DFT results

PBEsol predicts that AlInSO₂ in P1 has an E_f of -1.74 eV/atom.
SCAN predicts that a Hg substitutional on Y in YAlN₂ (yttrium aluminum nitride) in R3̄m (substitution level 1/7) has a total magnetization of the cell of 1 μ_B and a maximum local spin moment of 0.111 μ_B.